1. bare Al(111), ordered monolayer of the amine C10H6F17N (R-NH2 → RNH2*, R = 1H,1H,2H,2H-perfluorodecyl), 3.63 molecules per nm², 1 per cell: BEEF-vdW on rev-vdW-DF2 geometries (remark: not checked against measurements) substrate workfunction (WF) before SAM deposition 4.28 eV
2. clean iridium (111) surface, ordered monolayer of the amine C4H11N (R-NH2 → RNH2*, R = butyl), 3.93 molecules per nm², 1 per cell: r2SCAN+rVV10 on rev-vdW-DF2 geometries (remark: not checked against measurements) substrate workfunction (WF) before SAM deposition 5.63 eV
3. bare RuO2(110), ordered monolayer of the amine C4H11N (R-NH2 → RNH2*, R = butyl), 3.4 molecules per nm², 2 per cell: BEEF-vdW on rev-vdW-DF2 geometries (remark: not checked against measurements; r2SCAN+rVV10's magnetism here may be an artefact) substrate workfunction (WF) before SAM deposition 5.78 eV
4. clean titanium (0001) surface, ordered monolayer of the phosphonic acid C12H27O3P (R-PO(OH)2 → RPO3H* + ½ H2, R = dodecyl), 3.85 molecules per nm², 2 per cell: rev-vdW-DF2 (remark: not checked against measurements; r2SCAN+rVV10's magnetism here may be an artefact) substrate workfunction (WF) before SAM deposition 4.57 eV
5. clean rhodium (111) surface, ordered monolayer of the carboxylic acid C12H25NO2 (R-COOH → RCOO* + ½ H2, R = 11-aminoundecyl), 5.36 molecules per nm², 1 per cell: optB88-vdW on rev-vdW-DF2 geometries (remark: not checked against measurements; noisy by about 0.05 eV) substrate workfunction (WF) before SAM deposition 5.47 eV
6. clean tantalum (110) surface, ordered monolayer of the carboxylic acid C7HF5O2 (R-COOH → RCOO* + ½ H2, R = pentafluorophenyl), 3.26 molecules per nm², 2 per cell: optB88-vdW on rev-vdW-DF2 geometries (remark: not checked against measurements; noisy by about 0.05 eV) substrate workfunction (WF) before SAM deposition 4.98 eV